Calculated properties

Formula, Symmetry, System, Theory, Result, experimental value
kesterite Cu2ZnSnS4, -, "ε_[001] = +1.6%, uniaxial", PBE, lattice constant a 5.437 Å; lattice constant c 11.11 Å; density 4.443 g/cm³; mean distance to the nearest neighbour 2.348 Å; shortest distance from Zn to its first shell of neighbours 2.372 Å; longest distance from Zn to its first shell of neighbours 2.372 Å, "unstrained Cu2ZnSnS4 (tetragonal, I-4): a = 5.435 Å, density = 4.6 g/cm³"
TiNbSi2, Cmmm, -1.2% biaxial strain in the (001) plane, PBEsol, lattice constant a 3.493 Å; lattice constant b 4.430 Å; lattice constant c 7.601 Å; density 5.561 g/cm³; mean distance to the nearest neighbour 2.562 Å; shortest distance from Si to its first shell of neighbours 2.543 Å, -
TaWS4, -, sheet, PBEsol, lattice constant a 3.231 Å; lattice constant b 5.613 Å; mean distance to the nearest neighbour 2.415 Å; height between the outermost atoms 3.123 Å, -
KLaZr2O6, No. 25, -, r2SCAN, lattice constant a 4.114 Å; lattice constant b 8.330 Å; lattice constant c 4.147 Å; density 5.334 g/cm³; mean distance to the nearest neighbour 2.190 Å, -
SnGe2Si3N8, Pm, +1% uniaxial strain along [010], PBE, lattice constant a 7.844 Å; lattice constant b 3.098 Å; lattice constant c 7.986 Å; density 4.461 g/cm³; mean distance to the nearest neighbour 1.794 Å; shortest distance from Sn to its first shell of neighbours 1.978 Å, -
Cd6GaBi, No. 166, -, PBE, lattice constant a 4.821 Å; lattice constant c 29.38 Å; density 8.030 g/cm³; mean distance to the nearest neighbour 3.009 Å, -
CsYO2, No. 194, external pressure of 3 GPa, PBEsol, lattice constant a 3.469 Å; lattice constant c 13.31 Å; density 6.077 g/cm³; mean distance to the nearest neighbour 2.465 Å; shortest distance from Cs to its first shell of neighbours 2.985 Å; longest distance from Cs to its first shell of neighbours 2.985 Å, -
beta-AlGaO3, -, -, PBEsol, lattice constant a 12.11 Å; lattice constant b 3.000 Å; lattice constant c 5.718 Å; density 4.759 g/cm³; mean distance to the nearest neighbour 1.808 Å; β of the conventional cell 103.5 °, -
Te, No. 221, -, PBE, lattice constant a 3.201 Å; density 6.460 g/cm³; mean distance to the nearest neighbour 3.201 Å, Te (rhombic): density = 6.24 g/cm³ (293 K)
Pb2ZrTiO6, No. 99, "ε_[110] = -0.5%, uniaxial", PBE, lattice constant a 5.649 Å; lattice constant c 4.470 Å; density 7.561 g/cm³; mean distance to the nearest neighbour 2.040 Å; longest distance from Zr to its first shell of neighbours 2.102 Å; mean transverse strain 0.286 %, -
InAlAsP, Pmm2, +2% uniaxial strain along [100], PBE, lattice constant a 4.190 Å; lattice constant b 4.136 Å; lattice constant c 5.787 Å; density 4.102 g/cm³; mean distance to the nearest neighbour 2.486 Å; shortest distance from As to its first shell of neighbours 2.485 Å, -
β-Si3N4, No. 176, "ε_[1-100] = +1%, uniaxial", PBE, lattice constant a 7.710 Å; lattice constant c 2.922 Å; density 3.119 g/cm³; mean distance to the nearest neighbour 1.747 Å; shortest distance from Si to its first shell of neighbours 1.745 Å; longest distance from Si to its first shell of neighbours 1.754 Å, "unstrained Si3N4 (P63/m): density = 3.2 g/cm³ (ceramic, hot-pressed, >95% Si3N4); unstrained Si3N4 (hexagonal, P63/m): a = 7.608, c = 2.911 Å (298 K, hexagonal form with the shorter c axis)"